Compound; Space group; System; Theory; Remark; Formation energy [eV]
diamond cubic Si; Fd-3m; neutral Si_i defect, supercell size: 32 atoms, reference: pure elements; PBEsol; -; 3.3
AlB4P5; Cm; neutral V_P defect (site 4 of 5), supercell size: 30 atoms, reference: pure elements; PW91; doubtful: it includes the strain energy of another functional's geometry; 5.0
InGa5P6; Cm; neutral In_P defect (site 1 of 4), supercell size: 36 atoms, reference: pure elements; r2SCAN; doubtful: it includes the strain energy of another functional's geometry; 3.5
D019 Ti3Ga; P6_3/mmc; neutral V_Ti defect, 24-atom simulation cell, Ti-rich chemical potentials; PET-OMat-S (machine-learned potential); -; 1.7
ordered Zn0.25Cd0.75Te; P-43m; neutral Cd_Zn defect, supercell size: 32 atoms, reference: pure elements; PET-OMAD-S (machine-learned potential); -; 0.0
Mg2CdZnS4; R3m; neutral V_Mg defect (site 2 of 2), supercell size: 32 atoms, reference: pure elements; MACE-MPA-0 (machine-learned potential); -; 4.9
ordered Sn0.75Si0.25O2; Immm; neutral V_O defect (next to 1 Si and 2 Sn), supercell size: 36 atoms, reference: pure elements; MACE-MPA-0 (machine-learned potential); -; 3.8
WAl5; P6_322; neutral V_Al defect (site 1 of 3), 36-atom simulation cell, Al-rich chemical potentials; PBEsol; -; 1.8
La5YO9; Cm; neutral Li_i defect, supercell size: 30 atoms, reference: pure elements; vdW-DF-cx; doubtful: it includes the strain energy of another functional's geometry; 2.0
4H-ZnS; -; neutral V_S defect (site 2 of 2), 32-atom simulation cell, S-rich chemical potentials; LDA; doubtful: it includes the strain energy of another functional's geometry; 4.4
HfNb3Al2C2; P3m1; neutral V_Al defect (next to 6 Al and 6 Nb), supercell size: 32 atoms, reference: pure elements; rev-vdW-DF2; doubtful: it includes the strain energy of another functional's geometry; 3.1
SnGe2SSe2; P3m1; neutral Se-on-S antisite, 24-atom cell, from the pure elements; MACE-MPA-0 (machine-learned potential); -; -0.1
Co2Sb; P4/nmm; neutral V_Sb defect, 24-atom simulation cell, Co-rich chemical potentials; PBEsol; -; 3.0
alpha-TiCl3; -; neutral V_Ti defect, 32-atom simulation cell, Ti-rich chemical potentials; LDA; doubtful: it includes the strain energy of another functional's geometry; 2.9
In7As6Sb; I-4m2; neutral As_In defect (site 4 of 4), supercell size: 28 atoms, reference: pure elements; SevenNet-l3i5 (machine-learned potential); -; 1.2
TlAlSSe; R3m; neutral Tl_Al defect, supercell size: 28 atoms, reference: pure elements; SevenNet-0 (machine-learned potential); -; 2.5
Zn2STe; P3m1; neutral H interstitial, 36-atom cell, from the pure elements; r2SCAN; doubtful: it includes the strain energy of another functional's geometry; 1.8
AlCu; R-3m; neutral V_Cu defect, 32-atom simulation cell, Al-rich chemical potentials; PBEsol; -; 0.7
ZnAl3C3; R3m; neutral N_i defect, supercell size: 28 atoms, reference: pure elements; r2SCAN; -; -0.7
HfZrSe2Te2; P2/m; neutral Zr_Hf defect, supercell size: 24 atoms, reference: pure elements; MS2; doubtful: it includes the strain energy of another functional's geometry; -0.2
Be5Hf; P6/mmm; neutral Be_Hf defect, 54-atom simulation cell, Be-rich chemical potentials; SevenNet-l3i5 (machine-learned potential); -; 0.1
CaCN2; R-3m; neutral C_N defect, supercell size: 32 atoms, reference: pure elements; PBE; -; 3.8
Ga2Al3AsSb4; Cm; neutral As_Al defect (site 2 of 3), supercell size: 30 atoms, reference: pure elements; PET-OMat-S (machine-learned potential); -; 1.4
WSeTe; -; neutral V_Se defect in a sheet, supercell size: 36 atoms, reference: pure elements; MACE-MPA-0 (machine-learned potential); -; 2.5